Computed values

Within GGA-PBEsol, Cd7S4Se3 in R3m is found to have a volume of 26.1 Å³ per atom. Within r²SCAN, B3PAsSb in P3m1 (at 4 GPa) is found to have a lattice constant a of 3.409 Å, a lattice constant c of 8.383 Å, a density of 5.120 g/cm³, a mean distance to the nearest neighbour of 2.030 Å, a shortest distance from B to its first shell of neighbours of 1.911 Å and a longest distance from B to its first shell of neighbours of 2.259 Å. Within MACE-MPA-0 (machine-learned potential), monoclinic InGa6P4Sb3 in Cm, #8 is found to have a shear modulus (Hill average) of 29.52 GPa, a Young's modulus (Hill average) of 75.53 GPa, a Poisson's ratio (Hill average) of 0.279, a Vickers hardness (empirical estimate) of 4.458 GPa, a longitudinal speed of sound in a polycrystal of 4.471 km/s and a transverse speed of sound in a polycrystal of 2.475 km/s. cubic MnPd2Ga in Fm-3m, #225 was studied in rSCAN (remark: doubtful: it includes the strain energy of another functional's geometry), where its formation energy equals -0.61 eV per atom. Experimentally, it has a formation enthalpy of -218 kJ/mol (L21).